First-principles data

1. IrAl3 [P63/mmc], Hf substituting for Ir, 5.56% Hf: r²SCAN electronic density of states near the Fermi level (within about 0.4 eV) 0.166 states/eV per atom
2. MgC2 [P42/mnm], As substituting for Mg, 1 in 16: HSE net spin magnetization integrated over the cell 1 Bohr magnetons, maximum local spin moment 0.350 Bohr magnetons
3. ordered Mg₀.₂Zn₀.₈Rh [P4/mmm, no. 123]: r²SCAN electronic density of states near the Fermi level (within about 0.2 eV) 0.588 states/eV per atom
4. MgLuAlO₄ [R3m, no. 160], neutral Va_O (next to 1 Al), 28-atom cell, from the pure elements: PBEsol+D3(BJ) (remark: doubtful: it includes the strain energy of another functional's geometry) ΔEf 6.8 eV
5. SrCa₂Mg₃O₆ [C2/m, no. 12]: r²SCAN mh* (harmonic average over directions) 0.927 m_0, SrCa₅O₆–SrMg₅O₆ mixing energy (C2/m endmembers as reference) 62.76 meV atom⁻¹
6. HfSTe [P2/m, no. 10], sheet, 2 layers: BEEF-vdW energy of cleavage 0.2 J/m²
7. scheelite-type LuVO4 [I41/a], (101) surface, 9.0 Å film: WC (remark: doubtful: it includes the strain energy of another functional's geometry) surface energy σ 1.1 J/m²
8. La2PtGe3 [Pmm2], Ca substituting for La (next to 8 Ge and 4 Pt), 1 in 8: BEEF-vdW (remark: doubtful: it includes the strain energy of another functional's geometry) substitution energy E_sub 0.8 eV
9. ordered Cd₀.₂Hg₀.₂Zn₀.₆S [Pm, no. 6]: GGA-PBEsol crystal density 5.175 g/cm³, mean nearest-neighbor separation 2.359 Å, unit cell dimension a 6.763 Å, cell length b 3.915 Å, c lattice constant 16.39 Å, angle between the a and c axes of the conventional cell 97.94 degrees
10. Ce₂YCd₉ [Immm, no. 71]: PBEsol+SOC electronic density of states near the Fermi level (within about 0.4 eV) 1.499 states/eV per atom, maximum local spin moment 0.751 Bohr magnetons, maximum absolute m_orb over all atomic sites 0.769 Bohr magnetons
11. Sc₄Ag₂ZnGa [R-3m, no. 166], (11-20) surface, 4.7 Å film: GGA-PBEsol surface energy σ 1.4 J/m²
12. V₃S₄ [P6₃/m, no. 176]: AM05 electronic density of states near the Fermi level (within about 0.4 eV) 0.595 states/eV per atom